formula	case	method	remark	ferroelectric switching barrier [meV per formula unit]
cation-codoped polar orthorhombic HfO₂ containing Sc (12.5% of cation sites) and Mo (6.25% of cation sites)	σ = 0, Hf₂₆Sc₄Mo₂O₆₄ SQS (one configuration), homogeneous P reversal through Pbcm, O anions traversing the metal planes	HSE06 on r2SCAN+rVV10 geometries	not checked against measurements	205.5